r²SCAN+rVV10 predicts that amorphous Hf36Ta33Si31 oxide (remark: a learned potential made the glass; this method failed its lab check; its conductivities tend to be low) has an Allen–Feldman thermal conductivity κ_AF at 300 K of 0.618 W m⁻¹ K⁻¹ and a D_th at 300 K of 0.292 mm²/s.
r²SCAN+rVV10 predicts that amorphous Ag₀.₁₁Ge₀.₂Se₀.₄₇S₀.₂₂ (remark: a learned potential made the glass; this method failed its lab check; its conductivities tend to be low) has an Allen–Feldman thermal conductivity κ_AF at 300 K of 0.160 W m⁻¹ K⁻¹ and a D_th at 300 K of 0.111 mm²/s.
r²SCAN+rVV10 predicts that amorphous silicon zirconium oxynitride (Zr/(Si+Zr) = 0.11, N/(N+O) = 0.2) (remark: a learned potential made the glass; this method failed its lab check; its conductivities tend to be low) has an Allen–Feldman thermal conductivity κ_AF at 300 K of 0.888 W m⁻¹ K⁻¹ and a D_th at 300 K of 0.478 mm²/s.
r²SCAN+rVV10 predicts that amorphous Si₀.₅Ti₀.₂₅La₀.₁₆Sr₀.₀₉O₁.₈₃ (remark: a learned potential made the glass; this method failed its lab check; its conductivities tend to be low) has an Allen–Feldman thermal conductivity κ_AF at 300 K of 0.731 W m⁻¹ K⁻¹ and a D_th at 300 K of 0.357 mm²/s.